Calculations on Mo(CO)6 adsorbed on a full inhibitor layer of methanesulfonic acid (bound by MeSO3H + NH2* → CH3SO3* + NH3; 3.4 per nm²), less one molecule per cell, on a-Si3N4 slab terminated by NH2 (4.3 nm⁻²) and NH (4.3 nm⁻²) (in-plane cell area 1.16 nm²) with transition-state theory on optB88-vdW//r2SCAN+rVV10 (remark: not checked against measurements; one patch of a glass that a learned potential made; the slab has a lower form; with estimated vibrations) yield an Arrhenius E_des for intact molecular desorption at 250 °C of 0.75 eV, a 150 °C rate constant for desorption as the intact molecule, as log10(k/s⁻¹) of 7.5, a 250 °C rate constant for desorption as the intact molecule, as log10(k/s⁻¹) of 9.2 and a 350 °C rate constant for desorption as the intact molecule, as log10(k/s⁻¹) of 10.3. With transition-state theory on HSE06-D3(BJ)//r2SCAN+rVV10, we obtain for acetic acid adsorbed on methylated amorphous SiO2 (a model of SiOCH), with 2.8 Si-CH3 and 1.4 OH per nm² (1.45 nm² cell) (remark: not checked against measurements; a lower, reacted state exists; one patch of a glass that a learned potential made; the slab may have a lower form) an Arrhenius E_des for intact molecular desorption at 250 °C of 0.75 eV, a 150 °C rate constant for desorption as the intact molecule, as log10(k/s⁻¹) of 8.1, a 250 °C rate constant for desorption as the intact molecule, as log10(k/s⁻¹) of 9.9, a 350 °C rate constant for desorption as the intact molecule, as log10(k/s⁻¹) of 11.0 and a 450 °C rate constant for desorption as the intact molecule, as log10(k/s⁻¹) of 11.8. Calculations on MoCl5 adsorbed on a full inhibitor layer of butanethiol (bound by BuSH → C4H9S* + ½ H2; 5.7 per nm²) on bare Ru(0001) (1.57 nm² cell) with transition-state theory on rev-vdW-DF2//r2SCAN+rVV10 (remark: not checked against measurements; each molecule is taken to wait as the bound ion; the adsorbed precursor is ionized, so this holds only at about one per cell; with estimated vibrations) yield an Arrhenius E_des for intact molecular desorption at 400 °C of 1.18 eV, a 250 °C rate constant for desorption as the intact molecule, as log10(k/s⁻¹) of 5.4, a 400 °C rate constant for desorption as the intact molecule, as log10(k/s⁻¹) of 8.0 and a 550 °C rate constant for desorption as the intact molecule, as log10(k/s⁻¹) of 9.6.